Computed values

gaseous SiF2(OMe), name: difluoro(methoxo)silicon by G0W0@ωB97X-D3(BJ)//ωB97X-D3(BJ) (remark: not checked against measurements) → binding energy of the occupied level numbered 1 from the HOMO, degenerate sets counted once 9.7 eV, binding energy of the occupied level numbered 2 from the HOMO, degenerate sets counted once 12.2 eV, binding energy of the occupied level numbered 3 from the HOMO, degenerate sets counted once 12.7 eV, binding energy of the occupied level numbered 4 from the HOMO, degenerate sets counted once 13.1 eV, binding energy of the occupied level numbered 5 from the HOMO, degenerate sets counted once 15.6 eV, binding energy of the occupied level numbered 6 from the HOMO, degenerate sets counted once 15.9 eV